1. trigonal Sb4Te3SeBr4 [P3m1]: r²SCAN (remark: doubtful: it includes the strain energy of another functional's geometry) enthalpy of mixing ΔH_mix from the P3m1 end members SbTeBr and SbSeBr 2.421 meV atom⁻¹